DFT results

compound; case; theory; remark; result
V_O near the a-Al2O3/a-In3GaZn2O8 interface; a-In3GaZn2O8 side, 2.8 Å from interface 2, local coordination 1 Ga + 1 In + 1 Zn; hybrid DFT (HSE06); "one site in one model; a metastable level; the glass itself may hold the carrier; includes a wider rearrangement of the stack; not converged with the cell's size; this method missed its lab check; includes rebonding"; "ε_vert(+1→0) − E_VBM(a-In3GaZn2O8) 2.86 eV; reorganisation energy released in charge state 0 after vertical charge transition from +1 0.71 eV; ε_vert(0→+1) − E_VBM(a-In3GaZn2O8) 1.03 eV; reorganisation energy released in charge state +1 after vertical charge transition from 0 1.11 eV; mass-weighted displacement ΔQ between charge states +1 and 0 7.5 amu^½ Å"
interstitial H near the interface of amorphous HfO2 on amorphous In3GaZn2O8; 6.2 Å into the amorphous HfO2 from interface 2, bonded to 1 O at charge +1, bonded to 3 Hf at charge -1; hybrid DFT (HSE06); "one site in one model; one charge is only metastable; the H stays a proton, with its electrons on the stack's own atoms; a charge may be bound only by the small cell; this method missed its lab check; includes rebonding"; "ε_vert(0→+1) − E_VBM(a-In3GaZn2O8) 2.79 eV; reorganisation energy released in charge state +1 after vertical charge transition from 0 3.10 eV; mass-weighted displacement ΔQ between charge states +1 and 0 14.6 amu^½ Å"